Calculated properties

Compound, System, Functional, Magnetic moment within the F's atomic spheres (at 6.83 fs) [μB], Magnetic moment within the F's atomic spheres (at 15.28 fs) [μB], Magnetic moment within the F's atomic spheres (at 24.37 fs) [μB], Magnetic moment within the F's atomic spheres (at 38.71 fs) [μB], Magnetic moment within the F's atomic spheres (at 57.13 fs) [μB]
"Si(111), with one H on each top Si atom, then modified (H replaced by F: 7.8 per nm²)", "recoil ejection of F from the surface, kick along the outward normal to the F atom, which has 1 F-Si bond to the surface and is outermost, 1.15 nm² cell at 0 K, one trajectory after a recoil of 6.778 eV", r2SCAN molecular dynamics, 0.00, 0.00, 0.37, 0.55, 0.59